First-principles data

compound & space group & system & theory & remark & result \\
\hline
AuAl8 & I4/mmm & (001) surface, 8.0 Å film & WC & - & theoretical bandgap energy 0.00 eV \\
GaAlBN$_3$ & Cmc2$_1$ & neutral N$_{\mathrm{i}}$ defect, supercell size: 24 atoms, reference: pure elements & PBEsol & - & formation enthalpy 2.39 eV \\
Y$_3$Ni$_7$Ge$_4$ & C2/m & neutral Ni$_{\mathrm{Ge}}$ defect (6-fold site), 28 atoms/cell & r2SCAN & - & mean radial displacement of the defect's first coordination shell (positive outward) 0.006 Å; maximum host-atom displacement 0.161 Å \\
La$_3$Zn$_2$Al & - & slab model of the (110) surface, roughly 13 Å in thickness, outermost Al sites occupied by Cd & PBEsol & - & WF 3.16 eV \\
Mg$_2$AuAg(110) slab & Fm$\bar{3}$m & 6.9 Å slab & HSEsol & - & WF 4.05 eV \\
Ni$_7$Cu$_2$ & P$\bar{3}$1m & - & PBEsol & - & volume 10.6 Å^3/atom \\
UFe8Al4 & I4/mmm & Co substituting for Fe (site 2 of 2), 12.5% Co & rVV10 & doubtful: differences from other cells or methods may come from unequal k-meshes, smearings or other settings & total spin moment m$_s$ of the cell 9.607 Bohr magnetons \\
LaPd$_4$ZnAl$_2$ & R$\bar{3}$m & In$_{\mathrm{Zn}}$ defect, 1/4 substitution & PBEsol & - & density of states within about 0.4 eV of the Fermi energy 0.472 states/eV per atom \\